crystal, system, theory, remark, result
freestanding (112)-oriented tetragonal Hf0.5Zr0.5O2 (P42/nmc) thin film with a thickness of 8 cation layers, "1 NH3 adsorbed on each side of the slab per 37 Å² cell, Hf and Zr on alternating planes, indexed to a 3.6 × 3.6 × 5.2 Å bulk cell", r2SCAN+rVV10, not checked against measurements; it may have no barrier to the lower form; sensitive to the arrangement of H; only metastable; the k-mesh can miss a band edge, ionisation energy (face with the higher vacuum level) 5.98 eV; ionisation energy (face with the lower vacuum level) 5.85 eV; electron affinity (face with the higher vacuum level) 2.44 eV; electron affinity (face with the lower vacuum level) 2.31 eV; calculated band gap (counting any surface states) 3.54 eV
vacuum-separated HfO2 (001) slab containing 6 cation layers and constructed from the monoclinic structure (space group P21/c), "2 × 1 lateral supercell, no passivation, Sc_Hf ×2 and V_O ×1 per 53 Å² cell, dopants in the outermost cation plane", one-shot HSE06 on r2SCAN+rVV10 orbitals and geometries, not checked against measurements; the k-mesh can miss a band edge, ionisation energy (face near the dopants) 7.92 eV; ionisation energy (far face) 8.17 eV; electron affinity (face near the dopants) 2.53 eV; electron affinity (far face) 2.78 eV; calculated band gap (counting any surface states) 5.39 eV